## In2Mg3N4 (P21/c, #14), spin-unpolarized
r2SCAN meta-GGA results
theoretical direct band gap: 1.17 eV

## AlSb
r2SCAN+rVV10 results
E_form: -0.23 eV per atom
experimental value: formation enthalpy = -50.4 kJ/mol (298 K)

## P3N5(100) surface (P21/c, #14)
r2SCAN meta-GGA results
surface energy σ: 0.88 J/m²

## Ag2TeO2 (P-1, #2)
r2SCAN+rVV10 results
density: 7.57 g/cm³
E_compound − E_competing phases: 166 meV/atom
cohesive energy (E_coh): 3.41 eV per atom
DOS at E_F: 0.16 per eV per atom

## CdPt4Th5 (Pmmm, #47)
r2SCAN meta-GGA results
compression modulus: 91 GPa

## Li2CuO2 (Immm)
r2SCAN+U results
compression modulus: 100 GPa

## Bi3Ag (P-1, #2)
r2SCAN+rVV10 results
E_form: 0.03 eV per atom

## SnCdSr (P63mc, #186)
r2SCAN+rVV10 results
theoretical band gap: 0.00 eV

## Zn2MgP2 (P-3m1, #164)
HSE06 hybrid DFT results
theoretical direct band gap: 2.17 eV

## Ga2RuO5 (P-1)
r2SCAN meta-GGA results
V/N: 11.1 Å³/atom

## Cu3MnO4 (Cc)
r2SCAN+U results
shear modulus: 41 GPa
modulus of elasticity: 113 GPa

## Zr2SiO6 (C2/c, #15)
r2SCAN meta-GGA results
density: 5.43 g/cm³
E_compound − E_competing phases: 53 meV/atom
cohesive energy (E_coh): 7.15 eV per atom

## Ga2V5P (I4/mcm, #140)
r2SCAN meta-GGA results
remark: the magnetic order is undecided
total magnetic moment per atom: 0.00 Bohr magnetons per atom

## Bi2O3 (I213, #199)
r2SCAN meta-GGA results
E_form: -1.03 eV per atom
experimental value: Bi2O3 (monoclinic, P21/c): formation enthalpy = -574 kJ/mol, or -1.19 eV/atom (298 K)

## Ir2W5Ti3(111) surface (P4/mmm, #123)
r2SCAN meta-GGA results
E_vac − E_F: 4.49 eV

## SnPd6V (P4/mmm, #123)
r2SCAN meta-GGA results
compression modulus: 174 GPa

## ZrZn3O5 (P63/mmc, #194)
r2SCAN meta-GGA results
E_form: -2.20 eV per atom

## Co4La3Ge4 (I4/mmm, #139)
r2SCAN meta-GGA results
total magnetic moment per atom: 0.00 Bohr magnetons per atom

## Si2S5 (I41/acd, #142)
r2SCAN+rVV10 results
density: 1.98 g/cm³
E_compound − E_competing phases: 76 meV/atom
cohesive energy (E_coh): 4.14 eV per atom

## GaCoB (I4/mmm, #139)
r2SCAN meta-GGA results
theoretical band gap: 0.00 eV

## RuLiO3 (R3c, #161)
HSE06 hybrid DFT results
theoretical direct band gap: 1.81 eV

## Ti2CoSe4 (C2/m, #12)
r2SCAN meta-GGA results
largest atom-resolved magnetic moment: 1.84 μB
J_s: 0.00 T
absolute DOS spin polarization at E_F: 0.00 %
energy change from FM to the most stable non-FM ordering: -8 meV per magnetic atom

## Bi4Ni4Ti3 (I-42m, #121)
r2SCAN meta-GGA results
E_form: -0.31 eV per atom

## Cu15O20As2 (P-1, #2)
r2SCAN meta-GGA results
shear modulus: 34 GPa
modulus of elasticity: 95 GPa